Computed values

Task: estimate the r2SCAN result for Ru2Ni (Fm-3m).
Answer: average DOS within approximately ±0.2 eV of the Fermi level 1.553 states/eV per atom and mean Fermi speed 3.706 10⁵ m/s

Task: estimate the LDA result for TaNbRu$_6$ (#123) (uniaxial [100] strain of +0.75%).
Answer: average DOS within approximately ±0.2 eV of the Fermi level 1.165 states/eV per atom

Task: estimate the r2SCAN result for GaBPAs (#156) (-2.4% biaxial strain parallel to (0001), zero out-of-plane strain).
Answer: average DOS within approximately ±0.2 eV of the Fermi level 0.070 states/eV per atom, E$_{strain}$ 15.68 meV/atom and half-trace of the in-plane stress tensor (compression negative) -6.346 GPa

Q: What does PBEsol give for TaMo$_3$N$_4$ (#166) (under 1.5 GPa pressure)?
A: The average DOS within approximately ±0.2 eV of the Fermi level is 0.625 states/eV per atom.

Q: What does r2SCAN give for NiSbS$_2$Te$_2$ (#187)?
A: The average DOS within approximately ±0.2 eV of the Fermi level is 0.466 states/eV per atom.

Task: estimate the PBE result for B2 AlCo.
Answer: average DOS within approximately ±0.2 eV of the Fermi level 0.448 states/eV per atom and mean Fermi speed 3.037 10⁵ m/s

Q: What does LDA give for TiNbAlC (P-3m1)?
A: The average DOS within approximately ±0.2 eV of the Fermi level is 0.307 states/eV per atom.

Q: What does r2SCAN give for Sn$_5$C$_3$ (#215)?
A: The average DOS within approximately ±0.2 eV of the Fermi level is 0.170 states/eV per atom, the isotropic shear modulus μ (Hill approximation) is 42.29 GPa, the E$_{VRH}$ is 109.7 GPa, the second-order elastic constant C$_{11}$ is 133.7 GPa, the second-order elastic constant C$_{12}$ is 68.37 GPa and the second-order elastic constant C$_{44}$ is 50.29 GPa.

Q: What does PBE give for RuSi2 (Fm-3m) (on the lattice of NiSi2)?
A: The average DOS within approximately ±0.2 eV of the Fermi level is 0.604 states/eV per atom and the mean Fermi speed is 6.374 10⁵ m/s.

Task: estimate the LDA result for GePbCSn (#160).
Answer: average DOS within approximately ±0.2 eV of the Fermi level 0.212 states/eV per atom, mean Fermi speed 5.000 10⁵ m/s, isotropic shear modulus μ (Hill approximation) 37.57 GPa, E$_{VRH}$ 95.71 GPa, second-order elastic constant C$_{11}$ 121.2 GPa and second-order elastic constant C$_{12}$ 50.65 GPa

Task: estimate the PBEsol result for Ru$_3$Pt (#44).
Answer: average DOS within approximately ±0.2 eV of the Fermi level 1.060 states/eV per atom and mean Fermi speed 3.959 10⁵ m/s

Task: estimate the PBEsol result for Ba2RuSnO6 (P4/mmm, tetragonal) (biaxially strained by -1% in the (001) plane).
Answer: average DOS within approximately ±0.2 eV of the Fermi level 0.407 states/eV per atom, E$_{strain}$ 3.106 meV/atom and half-trace of the in-plane stress tensor (compression negative) -3.867 GPa

Task: estimate the PBE result for TaW (#65).
Answer: average DOS within approximately ±0.2 eV of the Fermi level 0.766 states/eV per atom, mean Fermi speed 6.241 10⁵ m/s, isotropic shear modulus μ (Hill approximation) 75.88 GPa, E$_{VRH}$ 206.5 GPa, Hill-averaged Poisson ratio 0.360 and aggregate compressional wave velocity V$_P$ 4.424 km/s

Q: What does LDA give for TiWC$_2$ (#166)?
A: The average DOS within approximately ±0.2 eV of the Fermi level is 0.310 states/eV per atom and the mean Fermi speed is 6.047 10⁵ m/s.

Q: What does PBE give for VPtSe2Te2 (Pm) (remark: doubtful)?
A: The average DOS within approximately ±0.2 eV of the Fermi level is 0.276 states/eV per atom and the spin polarization near the Fermi level is 44.87 %.

Task: estimate the optB88-vdW result for Zn2N (R-3m).
Answer: average DOS within approximately ±0.2 eV of the Fermi level 0.294 states/eV per atom and mean Fermi speed 6.561 10⁵ m/s

Q: What does PBE give for BiRuSc2O6 (R3) (on the lattice of BiRuFe2O6)?
A: The average DOS within approximately ±0.2 eV of the Fermi level is 0.431 states/eV per atom, the spin polarization near the Fermi level is -94.84 % and the maximum atom-resolved spin moment is 0.751 μ_B.

Q: What does PBE give for Bi (#229)?
A: The average DOS within approximately ±0.2 eV of the Fermi level is 0.644 states/eV per atom and the mean Fermi speed is 13.73 10⁵ m/s.

Task: estimate the TPSS result for Pt2CuAl6 (P-3m1) (at 2 GPa).
Answer: average DOS within approximately ±0.2 eV of the Fermi level 0.334 states/eV per atom

Task: estimate the revTPSS result for Ca2SnSb (Amm2) (+2.4% biaxial strain in the (010) plane, other dimensions held).
Answer: average DOS within approximately ±0.2 eV of the Fermi level 0.587 states/eV per atom and mean Fermi speed 4.898 10⁵ m/s

Task: estimate the PBEsol result for LiCd$_2$ (#191) (lattice parameters set to LiAg$_2$ values).
Answer: average DOS within approximately ±0.2 eV of the Fermi level 0.230 states/eV per atom and mean Fermi speed 11.41 10⁵ m/s

Task: estimate the PBEsol result for HfZrTi$_2$N$_4$ (#8) (+3% [010] uniaxial strain, lateral dimensions fixed).
Answer: average DOS within approximately ±0.2 eV of the Fermi level 0.416 states/eV per atom, E$_{strain}$ 13.76 meV/atom and uniaxial stress (tension positive) 13.78 GPa

Q: What does LDA give for ZrAg$_5$Sn$_2$ (#25) (biaxially strained by +2% in the (100) plane)?
A: The average DOS within approximately ±0.2 eV of the Fermi level is 0.437 states/eV per atom, the E$_{strain}$ is 7.853 meV/atom and the half-trace of the in-plane stress tensor (compression negative) is 3.173 GPa.

Task: estimate the LAK result for Zr$_2$Ni$_2$Ge$_3$Si (#6).
Answer: average DOS within approximately ±0.2 eV of the Fermi level 0.284 states/eV per atom

Task: estimate the TPSS result for Zr2Ti2CN3 (R3m).
Answer: average DOS within approximately ±0.2 eV of the Fermi level 0.352 states/eV per atom

Q: What does r2SCAN give for Ti2NbRu3 (P4/mmm)?
A: The average DOS within approximately ±0.2 eV of the Fermi level is 0.500 states/eV per atom.

Task: estimate the PBE result for AgAl (#187) (uniaxial [0001] strain of +2.4%) (remark: doubtful).
Answer: average DOS within approximately ±0.2 eV of the Fermi level 0.270 states/eV per atom and E$_{strain}$ 4.000 meV/atom

Q: What does WC give for Ta$_2$NbC$_3$ (#139)?
A: The average DOS within approximately ±0.2 eV of the Fermi level is 0.281 states/eV per atom.

Task: estimate the LDA result for MoSn$_2$S$_3$Se$_3$ (#156) (remark: doubtful).
Answer: average DOS within approximately ±0.2 eV of the Fermi level 0.236 states/eV per atom

Q: What does r2SCAN give for PbZnSSe (P4/mmm)?
A: The average DOS within approximately ±0.2 eV of the Fermi level is 0.184 states/eV per atom and the mean Fermi speed is 7.237 10⁵ m/s.

Q: What does PBEsol give for TiSi (#65)?
A: The average DOS within approximately ±0.2 eV of the Fermi level is 0.566 states/eV per atom.

Task: estimate the LDA result for PdPt$_2$Ni (#47) (uniaxial [010] strain of -2.4%).
Answer: average DOS within approximately ±0.2 eV of the Fermi level 1.751 states/eV per atom, mean Fermi speed 2.781 10⁵ m/s and maximum atom-resolved spin moment 0.000 μ_B